According to DFT (r2SCAN), Al2CrV (Fm-3m) has a max. atomic moment of 3.15 μ_B, a magnetization of 0.10 T, an abs(P(E_F)) of 50 % and a lowest energy among non-FM spin configurations, referenced to FM of -248 meV per magnetic atom.

According to DFT (r2SCAN), La5Sb3 (P63/mcm) (remark: the magnetic order is undecided) has a max. atomic moment of 0.30 μ_B, a magnetization of 0.08 T, an abs(P(E_F)) of 16 % and a lowest energy among non-FM spin configurations, referenced to FM of 2 meV per magnetic atom.

According to r2SCAN+U, Al3O6V (R3) has a max. atomic moment of 1.53 μ_B, a magnetization of 0.00 T and a lowest energy among non-FM spin configurations, referenced to FM of -2 meV per magnetic atom.

According to r2SCAN+U+rVV10, Mg3NiO4 (I4/mmm) has a max. atomic moment of 1.66 μ_B, a magnetization of 0.00 T and a lowest energy among non-FM spin configurations, referenced to FM of -95 meV per magnetic atom.

According to r2SCAN+rVV10, HKMnTe (P3m1) has a max. atomic moment of 3.43 μ_B, a magnetization of 0.00 T and a lowest energy among non-FM spin configurations, referenced to FM of -70 meV per magnetic atom.

According to DFT (r2SCAN), Co4Ge2MnV (R-3m) has a max. atomic moment of 3.38 μ_B, a magnetization of 1.00 T, an abs(P(E_F)) of 100 % and a lowest energy among non-FM spin configurations, referenced to FM of 42 meV per magnetic atom.

According to r2SCAN+U, Co2V2O7 (cobalt(II) pyrovanadate) (P-1) (remark: the magnetic order is undecided) has a max. atomic moment of 2.59 μ_B, a magnetization of 0.26 T and a lowest energy among non-FM spin configurations, referenced to FM of -2 meV per magnetic atom.

According to DFT (r2SCAN), FeGa2N3 (I-4m2) has a max. atomic moment of 3.39 μ_B, a magnetization of 0.00 T and a lowest energy among non-FM spin configurations, referenced to FM of -555 meV per magnetic atom.

According to DFT (r2SCAN), Co3Fe8Ni (P4/mmm) has a max. atomic moment of 3.03 μ_B, a magnetization of 2.42 T, an abs(P(E_F)) of 5 % and a lowest energy among non-FM spin configurations, referenced to FM of 211 meV per magnetic atom.

According to DFT (r2SCAN), Mg2O3Ti (P31m) has a max. atomic moment of 0.98 μ_B, a magnetization of 0.00 T and a lowest energy among non-FM spin configurations, referenced to FM of -34 meV per magnetic atom.

According to r2SCAN+D4, yttrium hypocarbide electride (R-3m) has a max. atomic moment of 0.02 μ_B, a magnetization of 0.05 T and an abs(P(E_F)) of 5 %.

According to DFT (r2SCAN), CuHMgO5V (P212121) has a max. atomic moment of 0.68 μ_B, a magnetization of 0.13 T and a lowest energy among non-FM spin configurations, referenced to FM of 1 meV per magnetic atom.